| Compound | Space group | System | Functional | Remark | Result |
|---|---|---|---|---|---|
| triclinic BiNbO4 | - | titanium atom occupying a niobium lattice site, Wyckoff position 2i (0.26, 0.67, 0.18), at the chemical potential limit that most favours the defect | r2SCAN with HSE06 band edges | - | formation energy (EF = Eg/2) 0.03 eV |
| Hf4Ru3Ir intermetallic | I4/mmm, tetragonal | - | r²SCAN | - | main component Vzz of the EFG tensor at Hf -1.81 ×10²¹ V/m²; EFG asymmetry parameter η at the Hf site 0.42; Hf quadrupolar coupling constant CQ (absolute value) 148 MHz; highest zero-field quadrupole resonance frequency of the Hf nuclei 31.0 MHz; main component Vzz of the EFG tensor at Ir -1.24 ×10²¹ V/m²; EFG asymmetry parameter η at the Ir site 0.00 |
| strontium nitride SrN | C2/m, monoclinic | calculated at 300 K | r²SCAN | - | percentage contribution of four-phonon processes to the scattering of heat-carrying phonons 10 |
| Sc5IrAg4 intermetallic | P4/mmm, tetragonal | 193Ir Mössbauer spectroscopy | r²SCAN | - | ΔEQ(Ir) -0.71 mm/s; main component Vzz of the EFG tensor at Ir -4.63 ×10²¹ V/m²; EFG asymmetry parameter η at the Ir site 0.00 |
| Y7BBr12 | R-3, rhombohedral | - | r2SCAN+rVV10 | - | saturation magnetization 0.00 T |
| ordered Ba1.5Sr1.5SbN | P6_3/mmc, hexagonal | - | r2SCAN with spin–orbit coupling | The undoped crystal's own electrons and holes change the coefficient by 10 μV/K or more up to 10¹⁸ per cm³ at 900 K, and the second set's often at heavier doping and lower temperature too. Those values hang on the gap, and on giving electrons and holes the same relaxation time. r2SCAN usually makes a gap too narrow. HSE06 gives these bands a gap of 1.25 eV | intrinsic thermopower at 900 K -18 μV/K |
| Hf3AuIn2 intermetallic | P4/mmm, tetragonal | - | r²SCAN | - | main component Vzz of the EFG tensor at Au -22.1 ×10²¹ V/m²; EFG asymmetry parameter η at the Au site 0.00; Au quadrupolar coupling constant CQ (absolute value) 292 MHz; highest zero-field quadrupole resonance frequency of the Au nuclei 146 MHz |
| Cs2IrBr2F4 | I4/mmm, tetragonal | - | r2SCAN+rVV10 | - | computed SOC-corrected band gap 0.50 eV |
| LaY2Al2 | P4/mbm | - | r²SCAN | - | main component Vzz of the EFG tensor at La 24.1 ×10²¹ V/m²; EFG asymmetry parameter η at the La site 0.00; La quadrupolar coupling constant CQ (absolute value) 120 MHz; highest zero-field quadrupole resonance frequency of the La nuclei 25.8 MHz; main component Vzz of the EFG tensor at Y 6.47 ×10²¹ V/m²; EFG asymmetry parameter η at the Y site 0.76 |
| Y6CrSb2 | P-62m | - | r2SCAN with spin–orbit coupling | - | orbital magnetic moment of antimony with spins along c 0.002 Bohr magnetons; orbital contribution to the Sb magnetic moment with spins oriented along the a axis 0.003 Bohr magnetons |
| ordered Sr0.8Ca0.2O | I4/m, tetragonal | nitrogen atom occupying an oxygen lattice site, crystallographic site 2b, atomic coordinates (0, 0, 0.5) | HSE06 | - | ε(0/−1) − Ev 2.56 eV; Ec − ε(0/−1) 2.32 eV |
| Ni4IrPt3 intermetallic | C2/m, monoclinic | - | r²SCAN | - | main component Vzz of the EFG tensor at Ir 6.02 ×10²¹ V/m²; EFG asymmetry parameter η at the Ir site 0.16; Ir quadrupolar coupling constant CQ (absolute value) 119 MHz; highest zero-field quadrupole resonance frequency of the Ir nuclei 59.7 MHz |